Calculated properties

cubic yttrium oxide (Ia-3), Ni_Y center, charge 0, spin 1/2, on the Y site with 6 O at a mean 2.28 Å, about Ci symmetry, nucleus: O with 1 Ni at 2.00 Å and 3 Y at 2.34 to 2.35 Å, 2.0 Å from the atom with the most spin, mean of 2 alike | HSE | principal ¹⁷O hyperfine value (smallest in size): -11.8 MHz | principal ¹⁷O hyperfine value (middle in size): -12.2 MHz | principal ¹⁷O hyperfine value (largest in size): 13.8 MHz | core-polarization part of the isotropic ¹⁷O hyperfine coupling: -8.80 MHz
zircon (ZrSiO4), Vac_O–Y_Zr center, charge 0, spin 1/2, about Cs symmetry, nucleus: O with 1 Si at 1.61 Å and 2 Zr at 2.15 to 2.30 Å, 1.61 Å from the atom with the most spin, mean of 2 alike | HSE (remark: this charge is never the stable one) | principal ¹⁷O hyperfine value (smallest in size): -21.3 MHz | principal ¹⁷O hyperfine value (middle in size): -21.9 MHz | principal ¹⁷O hyperfine value (largest in size): -50.3 MHz | core-polarization part of the isotropic ¹⁷O hyperfine coupling: 7.33 MHz
ordered Hf0.5Zr0.5O2 (Pc), La_Zr–F_O center, polar orthorhombic phase, Hf and Zr in alternate (001) planes, charge +1, spin 1/2, on the O site with 2 Hf and 1 Zr at a mean 2.11 Å, about C1 symmetry, nucleus: O with 1 O at 2.07 Å, 1 Hf at 2.09 Å, 1 Zr at 2.12 Å and 1 La at 2.32 Å, with the most spin | HSE (remark: a lower, rearranged state exists) | principal ¹⁷O hyperfine value (smallest in size): 24.7 MHz | principal ¹⁷O hyperfine value (middle in size): 25.5 MHz | principal ¹⁷O hyperfine value (largest in size): -234 MHz | core-polarization part of the isotropic ¹⁷O hyperfine coupling: 74.1 MHz
α-quartz GeO2 (P3121), N on O's site next to interstitial H, charge +1, spin 1/2, about C1 symmetry, nucleus: O with 2 Ge at 1.74 to 1.75 Å, 3.27 Å from the atom with the most spin | HSE | principal ¹⁷O hyperfine value (smallest in size): -1.83 MHz | principal ¹⁷O hyperfine value (middle in size): -1.88 MHz | principal ¹⁷O hyperfine value (largest in size): -6.34 MHz | core-polarization part of the isotropic ¹⁷O hyperfine coupling: 0.99 MHz
rutile tin dioxide (P42/mnm), Zn_Sn–Sb_Sn center, charge 0, spin 1/2, about Cs symmetry, nucleus: O with 2 Sn at 2.13 to 2.16 Å and 1 Zn at 2.27 Å, with the most spin | HSE | principal ¹⁷O hyperfine value (smallest in size): 81.0 MHz | principal ¹⁷O hyperfine value (middle in size): 83.3 MHz | principal ¹⁷O hyperfine value (largest in size): -318 MHz | core-polarization part of the isotropic ¹⁷O hyperfine coupling: 115 MHz
m-hafnium oxide, Cu_i–Sn_Hf center, charge 0, spin 1/2, about C1 symmetry, nucleus: O with 1 Cu at 2.03 Å and 3 Hf at 2.12 to 2.18 Å, 2.58 Å from the atom with the most spin | HSE (remark: this charge is never the stable one) | principal ¹⁷O hyperfine value (smallest in size): -90.9 MHz | principal ¹⁷O hyperfine value (middle in size): -91.3 MHz | principal ¹⁷O hyperfine value (largest in size): -130 MHz | core-polarization part of the isotropic ¹⁷O hyperfine coupling: 9.43 MHz
monoclinic InGaZnO4 (IGZO) (P2/m), Li_Zn–Li_Zn center, Ga and Zn ordered in rows, charge -1, spin 1/2, about Cs symmetry, nucleus: O with 2 Ga at 1.86 to 2.12 Å and 2 Zn at 2.03 Å, 2.67 Å from the atom with the most spin | HSE | principal ¹⁷O hyperfine value (smallest in size): 2.16 MHz | principal ¹⁷O hyperfine value (middle in size): 2.39 MHz | principal ¹⁷O hyperfine value (largest in size): -20.9 MHz | core-polarization part of the isotropic ¹⁷O hyperfine coupling: 6.22 MHz
monoclinic zirconia (P21/c), Y_Zr center, charge +1, spin 1, about C1 symmetry, nucleus: O with 2 Zr at 2.01 to 2.14 Å and 1 Y at 2.17 Å, 2.83 Å from the atom with the most spin | HSE (remark: a lower, rearranged state exists) | principal ¹⁷O hyperfine value (smallest in size): -0.15 MHz | principal ¹⁷O hyperfine value (middle in size): -1.20 MHz | principal ¹⁷O hyperfine value (largest in size): -9.26 MHz | core-polarization part of the isotropic ¹⁷O hyperfine coupling: 2.68 MHz
anatase titanium dioxide (I41/amd), Cr_Ti center, charge +1, spin 1/2, about Cs symmetry, nucleus: O with 3 Ti at 1.92 to 2.00 Å, 4.1 Å from the atom with the most spin, mean of 2 alike | HSE | principal ¹⁷O hyperfine value (smallest in size): 0.17 MHz | principal ¹⁷O hyperfine value (middle in size): 0.23 MHz | principal ¹⁷O hyperfine value (largest in size): 1.61 MHz | core-polarization part of the isotropic ¹⁷O hyperfine coupling: -0.51 MHz
corundum (alumina), Re_Al center, charge +1, spin 3/2, about C3 symmetry, nucleus: O with 3 Al at 1.86 to 2.01 Å and 1 Re at 1.98 Å, 1.98 Å from the atom with the most spin, mean of 3 alike | HSE | principal ¹⁷O hyperfine value (smallest in size): -3.60 MHz | principal ¹⁷O hyperfine value (middle in size): 4.87 MHz | principal ¹⁷O hyperfine value (largest in size): -6.41 MHz | core-polarization part of the isotropic ¹⁷O hyperfine coupling: 3.59 MHz
α-quartz SiO2 (P3221), Hg on Si's site, charge -1, spin 1/2, about C2 symmetry, nucleus: O with 1 Si at 1.58 Å and 1 Hg at 2.20 Å, 2.2 Å from the atom with the most spin, mean of 2 alike | HSE | principal ¹⁷O hyperfine value (smallest in size): 9.80 MHz | principal ¹⁷O hyperfine value (middle in size): 10.5 MHz | principal ¹⁷O hyperfine value (largest in size): -103 MHz | core-polarization part of the isotropic ¹⁷O hyperfine coupling: 31.7 MHz
ZnO (zinc oxide), N_O–Ag_Zn center, charge -1, spin 1/2, about C3v symmetry, nucleus: O with 4 Zn at 1.98 Å, 5.41 Å from the atom with the most spin | HSE | principal ¹⁷O hyperfine value (smallest in size): -1.54 MHz | principal ¹⁷O hyperfine value (middle in size): -1.54 MHz | principal ¹⁷O hyperfine value (largest in size): -2.17 MHz | core-polarization part of the isotropic ¹⁷O hyperfine coupling: 0.03 MHz
HfSiO4 (I41/amd), Mn on Hf's site, charge +1, spin 2, about Cs symmetry, nucleus: O with 1 Si at 1.64 Å, 1 Mn at 1.89 Å and 1 Hf at 2.19 Å, 1.89 Å from the atom with the most spin, mean of 2 alike | HSE (remark: the ground state is unsure) | principal ¹⁷O hyperfine value (smallest in size): -1.25 MHz | principal ¹⁷O hyperfine value (middle in size): -4.41 MHz | principal ¹⁷O hyperfine value (largest in size): 9.85 MHz | core-polarization part of the isotropic ¹⁷O hyperfine coupling: -2.62 MHz
beta-gallium oxide, S_O–Be_Ga center, charge 0, spin 1/2, on the Ga site with 4 O at a mean 1.84 Å and the O site with 3 Ga at a mean 1.91 Å, about Cs symmetry, nucleus: O with 4 Ga at 1.87 to 2.09 Å, 2.99 Å from the atom with the most spin, mean of 2 alike | HSE (remark: this charge is never the stable one) | principal ¹⁷O hyperfine value (smallest in size): 0.13 MHz | principal ¹⁷O hyperfine value (middle in size): -0.23 MHz | principal ¹⁷O hyperfine value (largest in size): -9.00 MHz | core-polarization part of the isotropic ¹⁷O hyperfine coupling: 2.12 MHz
MgO (magnesium oxide), F_O–B_Mg center, charge -1, spin 1/2, about Cs symmetry, nucleus: O with 6 Mg at 2.09 to 2.13 Å, 3.02 Å from the atom with the most spin, mean of 2 alike | HSE | principal ¹⁷O hyperfine value (smallest in size): -14.0 MHz | principal ¹⁷O hyperfine value (middle in size): -14.0 MHz | principal ¹⁷O hyperfine value (largest in size): -19.0 MHz | core-polarization part of the isotropic ¹⁷O hyperfine coupling: 0.94 MHz
hexagonal lanthanum oxide, N_O–N_O center, charge +2, spin 1, on the O site with 6 La at a mean 2.73 Å and the O site with 4 La at a mean 2.39 Å, about Cs symmetry, nucleus: O with 4 La at 2.36 to 2.42 Å, 3.15 Å from the atom with the most spin, mean of 2 alike | HSE | principal ¹⁷O hyperfine value (smallest in size): -0.16 MHz | principal ¹⁷O hyperfine value (middle in size): -1.01 MHz | principal ¹⁷O hyperfine value (largest in size): -2.88 MHz | core-polarization part of the isotropic ¹⁷O hyperfine coupling: 0.78 MHz